| compound | symmetry | theory | single-crystal elastic constant C44 [GPa] | single-crystal elastic constant C55 [GPa] | single-crystal elastic constant C66 [GPa] | single-crystal elastic constant C15 [GPa] | single-crystal elastic constant C25 [GPa] | single-crystal elastic constant C35 [GPa] |
|---|---|---|---|---|---|---|---|---|
| monoclinic Ga3Zn2Ba2 | C2/m | r2SCAN | 21.5 | 13.6 | 11.6 | -8.9 | -1.5 | 0.5 |